r2SCAN+rVV10 run on C₁₂H₁₇IO₃ [P2₁, monoclinic] finished: nearest neighbours (H–O) = 0.98 Å, nearest neighbours (C–H) = 1.09 Å, nearest neighbours (C–O) = 1.22 Å, nearest neighbours (C–C) = 1.33 Å, nearest neighbours (C–I) = 2.24 Å
r²SCAN run on Np₂O₂Te [I4/mmm, tetragonal] finished: nearest neighbours (Np–O) = 2.35 Å, nearest neighbours (Np–Te) = 3.48 Å
r²SCAN run on Y₂CoC₄ [Ibam, orthorhombic] finished: nearest neighbours (C–C) = 1.35 Å, nearest neighbours (Co–C) = 1.93 Å, nearest neighbours (Y–C) = 2.40 Å
r²SCAN run on LiThNSe [R3̄m, rhombohedral] finished: nearest neighbours (Th–N) = 2.35 Å, nearest neighbours (Li–Se) = 2.50 Å
r2SCAN+U run on LiFeV(PO₄)₂F₂ [P1, triclinic] finished: nearest neighbours (P–O) = 1.51 Å, nearest neighbours (V–O) = 1.78 Å, nearest neighbours (V–F) = 1.88 Å, nearest neighbours (Li–F) = 1.91 Å, nearest neighbours (Fe–O) = 1.95 Å
r²SCAN run on K(H₂SO₄)(HSO₄) [P2₁/c, monoclinic] finished: nearest neighbours (H–O) = 0.99 Å, nearest neighbours (S–O) = 1.43 Å, nearest neighbours (K–O) = 2.79 Å
r2SCAN+U run on CaYNiO₄ [I4mm, tetragonal] finished: nearest neighbours (Ni–O) = 1.86 Å, nearest neighbours (Y–O) = 2.18 Å, nearest neighbours (Ca–O) = 2.24 Å
r²SCAN run on Ba₂AuScO₆ [R3̄m, rhombohedral] finished: nearest neighbours (Au–O) = 1.99 Å, nearest neighbours (Sc–O) = 2.02 Å, nearest neighbours (Ba–O) = 2.86 Å
r²SCAN run on Zn₃Ga₂Al₃ [Immm, orthorhombic] finished: nearest neighbours (Zn–Al) = 2.74 Å, nearest neighbours (Zn–Zn) = 2.76 Å, nearest neighbours (Ga–Al) = 2.82 Å
r²SCAN run on V₁₂AlSb₃ [Pmmm, orthorhombic] finished: nearest neighbours (V–V) = 2.28 Å, nearest neighbours (V–Al) = 2.66 Å, nearest neighbours (V–Sb) = 2.73 Å
r2SCAN+rVV10 run on C₁₄H₁₈CuMo₄N₁₀O₁₃ [P1̄, triclinic] finished: nearest neighbours (N–H) = 1.02 Å, nearest neighbours (C–H) = 1.07 Å, nearest neighbours (C–N) = 1.31 Å, nearest neighbours (Mo–O) = 1.70 Å, nearest neighbours (Cu–N) = 1.94 Å
r²SCAN run on Ta₂Nb₇ [C2/m, monoclinic] finished: nearest neighbours (Nb–Nb) = 2.82 Å, nearest neighbours (Ta–Nb) = 2.86 Å
r2SCAN+U+rVV10 run on BaCrCl4 [C2/m] finished: nearest neighbours (Cr–Cl) = 2.38 Å, nearest neighbours (Ba–Cl) = 3.14 Å
r2SCAN+rVV10 run on La₂RhSi [R3m, rhombohedral] finished: nearest neighbours (Rh–Si) = 2.47 Å, nearest neighbours (La–Rh) = 3.01 Å, nearest neighbours (La–Si) = 3.03 Å
r2SCAN+rVV10 run on K₂AuBr₂Cl₂ [Fmmm, orthorhombic] finished: nearest neighbours (Au–Cl) = 2.42 Å, nearest neighbours (Au–Br) = 2.60 Å, nearest neighbours (K–Cl) = 3.16 Å
r2SCAN+U run on K₅U₂Cl₁₂ [C2/m, monoclinic] finished: nearest neighbours (U–Cl) = 2.73 Å, nearest neighbours (K–Cl) = 3.04 Å
r²SCAN run on CaY4S7 [Cm] finished: nearest neighbours (Y–S) = 2.65 Å, nearest neighbours (Ca–S) = 2.75 Å
r²SCAN run on TaCo5 [Cmmm] finished: nearest neighbours (Co–Co) = 2.42 Å, nearest neighbours (Ta–Co) = 2.52 Å
r²SCAN run on Rb₄CdU₃O₁₂ [Im3̄m, cubic] finished: nearest neighbours (U–O) = 1.96 Å, nearest neighbours (Cd–O) = 2.36 Å, nearest neighbours (Rb–O) = 3.06 Å
r²SCAN run on Gd4NiO4Se4 [C2/m] finished: nearest neighbours (Ni–O) = 2.02 Å, nearest neighbours (Gd–O) = 2.22 Å, nearest neighbours (Se–Se) = 2.41 Å, nearest neighbours (Ni–Se) = 2.66 Å
r²SCAN run on K2CeCuF8 [P-1] finished: nearest neighbours (Cu–F) = 1.84 Å, nearest neighbours (Ce–F) = 2.13 Å, nearest neighbours (K–F) = 2.56 Å
r²SCAN run on β-pyrochlore KOs₂O₆ finished: nearest neighbours (Os–O) = 1.91 Å, nearest neighbours (K–O) = 3.11 Å
r2SCAN+rVV10 run on Rb₂LaPaS₄ [P2/m, monoclinic] finished: nearest neighbours (Pa–S) = 2.81 Å, nearest neighbours (La–S) = 2.90 Å, nearest neighbours (Rb–S) = 3.29 Å
r²SCAN run on Pr₃Os [Pnma, orthorhombic] finished: nearest neighbours (Pr–Os) = 2.85 Å